Simulation summary

[strained cells' levels (r²SCAN, without spin-orbit coupling)] Au4SnO4 (space group P42/n): deformation potential E_def of the valence band = 3.1 eV
[strained cells' levels (r²SCAN, without spin-orbit coupling)] NaMgBO3 (space group C2/c): deformation potential E_def of the valence band = 1.3 eV
[strained cells' levels (r²SCAN, without spin-orbit coupling)] Ag2GaBSe4 (space group I-4), temperature: 600, bands: hse06, carriers: holes, doping: 19: deformation potential E_def of the valence band = 2.1 eV
[strained cells' levels (r²SCAN, without spin-orbit coupling)] Sr5P8 (space group C2/m): deformation potential E_def of the valence band = 2.1 eV
[strained cells' levels (r²SCAN, without spin-orbit coupling)] As2Te2S (space group R-3m): deformation potential E_def of the valence band = 2.6 eV
[strained cells' levels (r²SCAN, without spin-orbit coupling)] Mg2ZnAs2 (space group P3m1), temperature: 900, bands: hse06, carriers: holes, doping: 19: deformation potential E_def of the valence band = 3.2 eV
[strained cells' levels (r²SCAN, without spin-orbit coupling)] Cu2GaBS4 (space group I-4), temperature: 600, bands: hse06, carriers: holes, doping: 19: deformation potential E_def of the valence band = 1.2 eV
[strained cells' levels (r²SCAN, without spin-orbit coupling)] Ba3Sc2O6 (space group I4/mmm): deformation potential E_def of the valence band = 2.7 eV
[strained cells' levels (r²SCAN, without spin-orbit coupling)] Sc3InS6 (space group R3): deformation potential E_def of the valence band = 2.3 eV
[strained cells' levels (r²SCAN, without spin-orbit coupling)] KLuZnTe3 (space group Cmcm): deformation potential E_def of the valence band = 2.2 eV
[strained cells' levels (r²SCAN, without spin-orbit coupling)] NbBr2Cl2 (space group Immm): deformation potential E_def of the valence band = 1.2 eV